Calculated properties

[optB88-vdW] AgAl2S4 (P-42m): density of states within about 0.2 eV of the Fermi level = 0.584 states/eV per atom
[HSE06+BSE] NaBrF2 (R-3m): binding energy of the lowest direct exciton = 2.726 eV
[r2SCAN meta-GGA] ScCu2TaO6 (R3): density of states within about 0.2 eV of the Fermi level = 0.720 states/eV per atom, spin polarisation near the Fermi level = -6.30 %, largest spin moment on one atom = 0.638 μB
[rev-vdW-DF2] MnTe (P4/nmm) (remark: not the ground state): net magnetic moment = 0.79 μB/atom